Calculated properties

Within r2SCAN with semicore states, an O atom (bonded to 1 In, 1 Ga and 1 Zn at 1.85 to 2.19 Å) in amorphous InGaZnO4 (cooled at 3 K/ps) (defect-free, quenched sample 8) (remark: such values missed their lab check; a learned potential made the glass) is found to have a nuclear quadrupole coupling constant C_Q of ¹⁷O of 5.49 MHz.